| Crystal | Space group | Case | Theory | Remark | Strain energy [meV/atom] |
|---|---|---|---|---|---|
| Y3NiAlS7 | P63 | +1% biaxial strain in the (0001) plane | DFT-PBE | doubtful | 1.203 |
| Ba₂CaAs₂ | Cmc2₁ | (001) biaxial strain, ε_∥ = +3.6%, ε_⊥ = 0 | DFT-PBEsol | doubtful | 20.84 |